First-principles data

Ba2YTaO6 (Fm-3m), (110) surface, 9.0 Å film / HSE06@PBE / EA: 2.77 eV
InGaMgO4(11-20) (R3m, rhombohedral), 5.0 Å thick film / PBE / EA: 3.99 eV
Al2PAs(11-20) (R3m, rhombohedral), 7.9 Å thick film / PBEsol / EA: 4.42 eV
PbSb2O6-type calcium metaantimonate(11-20), 5.3 Å thick film / PBEsol / EA: 5.42 eV